Within r2SCAN+U shifted to the HSE06 gap, Na3Sr2UO6 in C2/m is found to have a refractive index in the long-wavelength limit of 1.79, an electronic dielectric constant of 3.22, a RI at 589 nm of 1.82, a Δn(λ → ∞) of 0.063, a double refraction for 589 nm light of 0.067 and an Abbe value of 37.
monoclinic Cs2BaUSe4 in P2/m was studied in r2SCAN+rVV10 shifted to the HSE06 gap, where its refractive index in the long-wavelength limit equals 2.11, its electronic dielectric constant equals 4.47, its RI at 589 nm equals 2.22, its Δn(λ → ∞) equals 0.115, its double refraction for 589 nm light equals 0.163 and its photon energy at which the direct absorption coefficient reaches 1 μm⁻¹ equals 2.58 eV.
Within r2SCAN shifted to the HSE06 gap, orthorhombic La2CrN4 in Pnma is found to have a refractive index in the long-wavelength limit of 2.83, an electronic dielectric constant of 8.03, a RI at 589 nm of 3.10, a Δn(λ → ∞) of 0.170, a double refraction for 589 nm light of 0.230 and a photon energy at which the direct absorption coefficient reaches 1 μm⁻¹ of 2.61 eV.
Within r2SCAN shifted to the HSE06 gap, NaCr2RhO8 in C2/m is found to have a refractive index in the long-wavelength limit of 2.45, an electronic dielectric constant of 5.99, a RI at 589 nm of 2.82, a Δn(λ → ∞) of 0.226, a double refraction for 589 nm light of 0.606 and a photon energy at which the direct absorption coefficient reaches 1 μm⁻¹ of 2.32 eV.
Within r2SCAN+rVV10 shifted to the HSE06 gap, monoclinic CsKTiSeS2 in C2/m is found to have a refractive index in the long-wavelength limit of 2.07, an electronic dielectric constant of 4.30, a RI at 589 nm of 2.23, a Δn(λ → ∞) of 0.228, a double refraction for 589 nm light of 0.276 and a photon energy at which the direct absorption coefficient reaches 1 μm⁻¹ of 2.44 eV.
Within r2SCAN shifted to the HSE06 gap, tetragonal Rb3Ca2Cl2F5 in I4/mmm is found to have a refractive index in the long-wavelength limit of 1.52, an electronic dielectric constant of 2.30, a RI at 589 nm of 1.53, a Δn(λ → ∞) of 0.007, a double refraction for 589 nm light of 0.008 and an Abbe value of 67.
Within r2SCAN+rVV10 shifted to the HSE06 gap, triclinic C12H10BiI3N2 in P-1 is found to have a refractive index in the long-wavelength limit of 2.10, an electronic dielectric constant of 4.40, a RI at 589 nm of 2.26, a Δn(λ → ∞) of 0.252, a double refraction for 589 nm light of 0.335 and a photon energy at which the direct absorption coefficient reaches 1 μm⁻¹ of 2.75 eV.
Within r2SCAN+U shifted to the HSE06 gap, TlU(PO4)2 in P-3m1 is found to have a refractive index in the long-wavelength limit of 1.77, an electronic dielectric constant of 3.13, a RI at 589 nm of 1.81, a Δn(λ → ∞) of 0.028, a double refraction for 589 nm light of 0.029 and an Abbe value of 22.
Cs2Ni2Mo3O12 in P213 was studied in r2SCAN+U shifted to the HSE06 gap, where its refractive index in the long-wavelength limit equals 1.94, its electronic dielectric constant equals 3.76, its RI at 589 nm equals 1.98, its Abbe value equals 29, its photon energy at which the direct absorption coefficient reaches 1 μm⁻¹ equals 5.14 eV and its calculated excess of the optical onset over the energy gap equals 0.05 eV.
Within r2SCAN shifted to the HSE06 gap, tetragonal Mn2ZrSe4 in P4_122 is found to have a refractive index in the long-wavelength limit of 2.93, an electronic dielectric constant of 8.58, a RI at 589 nm of 3.44, a Δn(λ → ∞) of 0.015, a double refraction for 589 nm light of 0.093 and a photon energy at which the direct absorption coefficient reaches 1 μm⁻¹ of 1.64 eV.
triclinic SrGe2O5 in P-1 was studied in r2SCAN shifted to the HSE06 gap, where its refractive index in the long-wavelength limit equals 1.84, its electronic dielectric constant equals 3.37, its RI at 589 nm equals 1.86, its Δn(λ → ∞) equals 0.037, its double refraction for 589 nm light equals 0.038 and its Abbe value equals 47.
Within r2SCAN+rVV10 shifted to the HSE06 gap, InS in R-3m is found to have a refractive index in the long-wavelength limit of 2.55, an electronic dielectric constant of 6.52, a RI at 589 nm of 2.76, a Δn(λ → ∞) of 0.152, a double refraction for 589 nm light of 0.240 and a photon energy at which the direct absorption coefficient reaches 1 μm⁻¹ of 1.68 eV.
Within r2SCAN+rVV10 shifted to the HSE06 gap, orthorhombic ThTeS in Pnma is found to have a refractive index in the long-wavelength limit of 3.26, an electronic dielectric constant of 10.6, a RI at 589 nm of 3.79, a Δn(λ → ∞) of 0.105, a double refraction for 589 nm light of 0.207 and a photon energy at which the direct absorption coefficient reaches 1 μm⁻¹ of 1.76 eV.
Within r2SCAN+rVV10 shifted to the HSE06 gap, monoclinic C2H5N9O in P2_1/c is found to have a refractive index in the long-wavelength limit of 1.72, an electronic dielectric constant of 2.96, a RI at 589 nm of 1.75, a Δn(λ → ∞) of 0.400, a double refraction for 589 nm light of 0.428 and an Abbe value of 35.
C4H9NO in P21/c was studied in r2SCAN+rVV10 shifted to the HSE06 gap, where its refractive index in the long-wavelength limit equals 1.57, its electronic dielectric constant equals 2.45, its RI at 589 nm equals 1.58, its Δn(λ → ∞) equals 0.103, its double refraction for 589 nm light equals 0.110 and its Abbe value equals 62.
K4IrO5 in I4 was studied in r2SCAN shifted to the HSE06 gap, where its refractive index in the long-wavelength limit equals 1.94, its electronic dielectric constant equals 3.78, its RI at 589 nm equals 2.10, its Δn(λ → ∞) equals 0.234, its double refraction for 589 nm light equals 0.346 and its photon energy at which the direct absorption coefficient reaches 1 μm⁻¹ equals 2.43 eV.